With r²SCAN, we obtain for Si: the Si(001) surface with 1 Br, 1 Cl, 1 Si and 1 H added, structure a00e02 an energy from the start of -0.53 eV.